formula	symmetry	functional	density [g/cm^3]	ΔE vs. competing phases [meV/atom]	cohesive energy per atom [eV atom⁻¹]	electronic density of states at the Fermi level N(EF) [per eV per atom]
EuBN	Cmcm	r²SCAN	7.40	18	5.47	0.56